Simulation summary

orthorhombic boron nitride (BN) in Fmm2, #42, neutral vacant B site, 24-atom supercell by rev-vdW-DF2 → mean outward shift of the defect site's first shell of neighbours 0.074 Å, largest shift of a host atom 0.083 Å
Fe3CoNi8 in Cmmm, neutral Co-on-Fe antisite (next to 2 Co and 10 Ni), 24-atom cell by GGA-PBE → mean outward shift of the defect site's first shell of neighbours -0.009 Å, largest shift of a host atom 0.016 Å
ZrTi2N3 in P-3m1, neutral Ti vacancy, 24-atom cell by GGA-PBEsol → mean outward shift of the defect site's first shell of neighbours 0.085 Å, largest shift of a host atom 0.096 Å
hexagonal strontium titanium oxide (SrTiO₃) in P6₃/mmc, #194, neutral vacant Sr site (9-fold site), 30-atom supercell by GGA-PBEsol → mean outward shift of the defect site's first shell of neighbours 0.022 Å, largest shift of a host atom 0.169 Å
monoclinic Bi₄CdCaO₁₂ in Pm, #6, neutral vacant O site (site 2 of 8), 36-atom supercell by GGA-PBEsol → mean outward shift of the defect site's first shell of neighbours 0.099 Å, largest shift of a host atom 0.330 Å
trigonal Mo₂S₃Se in P3m1, #156, neutral vacant Se site, 24-atom supercell by PBE+D3(BJ) → mean outward shift of the defect site's first shell of neighbours -0.045 Å, largest shift of a host atom 0.056 Å
trigonal Zr₂TiN₃ in P-3m1, #164, neutral vacant Ti site, 24-atom supercell by GGA-PBE → mean outward shift of the defect site's first shell of neighbours 0.105 Å, largest shift of a host atom 0.105 Å
trigonal Al₆SbAs₅ in P31m, #157, neutral vacant As site (site 2 of 2), 36-atom supercell by GGA-PBEsol → mean outward shift of the defect site's first shell of neighbours -0.284 Å, largest shift of a host atom 0.385 Å
triclinic Al₂In₄As₃Sb₃ in P1, #1, neutral vacant Sb site (next to 4 In), 24-atom supercell by GGA-PBEsol → mean outward shift of the defect site's first shell of neighbours -0.231 Å, largest shift of a host atom 0.868 Å
monoclinic Ge₄STe₃ in Pm, #6, neutral antisite Ge on the Te sublattice (site 3 of 3), 32-atom supercell by r²SCAN → mean outward shift of the defect site's first shell of neighbours -0.272 Å, largest shift of a host atom 0.593 Å
WSTe in P-6m2, neutral S-on-Te antisite, under -1.2% of biaxial strain in the (0001) plane, 24-atom cell by PBE+D3(BJ) → mean outward shift of the defect site's first shell of neighbours -0.042 Å, largest shift of a host atom 0.045 Å
monoclinic ZnBe₅O₆ in Cm, #8, neutral vacant O site (site 1 of 6), 36-atom supercell by LDA → mean outward shift of the defect site's first shell of neighbours -0.001 Å, largest shift of a host atom 0.041 Å
hcp aluminium, neutral vacancy, 72-atom supercell by GGA-PBEsol → mean outward shift of the defect site's first shell of neighbours -0.038 Å, largest shift of a host atom 0.042 Å
rhombohedral Al₂YLaO₆ in R32, #155, neutral vacant O site (6-fold site), 40-atom supercell by GGA-PBEsol → mean outward shift of the defect site's first shell of neighbours -0.007 Å, largest shift of a host atom 0.251 Å
orthorhombic silver indium disulfide (AgInS₂) in Fdd2, #43, neutral vacant S site, -1% biaxial strain in the (110) plane, 32-atom supercell by GGA-PBEsol → mean outward shift of the defect site's first shell of neighbours -0.612 Å, largest shift of a host atom 0.895 Å
orthorhombic MnMgF₄ in Cmmm, #65, neutral vacant F site (next to 1 Mg and 2 Mn), 24-atom supercell by GGA-PBE → mean outward shift of the defect site's first shell of neighbours -0.093 Å, largest shift of a host atom 0.169 Å
trigonal copper aluminium ditelluride (CuAlTe₂) in P-3m1, #164, neutral vacant Cu site, 36-atom supercell by GGA-PBEsol → mean outward shift of the defect site's first shell of neighbours -0.004 Å, largest shift of a host atom 0.118 Å
cubic InIrLi₂ in F-43m, #216, neutral antisite In on the Li sublattice (next to 4 Ir and 4 Li), 32-atom supercell by GGA-PBEsol → mean outward shift of the defect site's first shell of neighbours 0.022 Å, largest shift of a host atom 0.061 Å
BaPbZr2O6 in Amm2, neutral O vacancy (6-fold site), 30-atom cell by GGA-PBEsol → mean outward shift of the defect site's first shell of neighbours 0.111 Å, largest shift of a host atom 0.393 Å
trigonal WNbS₃Te in P3m1, #156, neutral vacant S site (site 2 of 3), 24-atom supercell by PBE+D3(BJ) → mean outward shift of the defect site's first shell of neighbours -0.082 Å, largest shift of a host atom 0.137 Å
monoclinic Zn₂Mg₃O₅ in C2/m, #12, neutral vacant O site (next to 3 Mg and 3 Zn), 30-atom supercell by GGA-PBE → mean outward shift of the defect site's first shell of neighbours -0.057 Å, largest shift of a host atom 0.279 Å
Hf3ZrO8 in Pmm2, neutral Hf vacancy (site 2 of 2), 24-atom cell by GGA-PBEsol → mean outward shift of the defect site's first shell of neighbours 0.183 Å, largest shift of a host atom 0.248 Å
orthorhombic TiZrH₂ in Pmmm, #47, neutral vacant Zr site, 32-atom supercell by GGA-PBEsol → mean outward shift of the defect site's first shell of neighbours -0.214 Å, largest shift of a host atom 0.298 Å
fct iron platinum, neutral antisite Fe on the Pt sublattice, +1.6% biaxial strain in the (001) plane, 32-atom supercell by GGA-PBE → mean outward shift of the defect site's first shell of neighbours -0.026 Å, largest shift of a host atom 0.037 Å